Simulation summary

Crystal, Case, Theory, Remark, Result
vacant O site near the boundary between a nitrided SiO₂ film and the polar faces of the 4H polytype of SiC, "2.1 Å into the amorphous SiO2 from interface 1, the Si face, (0001), of 4H-SiC against nitrided SiO2, total charge 0, reaction: Si-Si + H2O → Si-OH + H-Si", HISS, one path at one site in one model; not checked against measurements, forward barrier 0.84 eV; reverse barrier 2.93 eV; reaction energy (final less initial state) -2.10 eV
SiO₂ layer on Si₀.₅Ge₀.₅(001) strained to match silicon in-plane, "Si dangling bond (backed by two Si and one Ge, a model of the Pb1 centre) near the interface, 1.0 Å into the Si0.5Ge0.5 from interface 1, total charge 0, reaction: Si-H → H in one of that atom's back bonds", HISS, one path at one site in one model; the same calculation in HSE06 missed its lab check, forward barrier 2.09 eV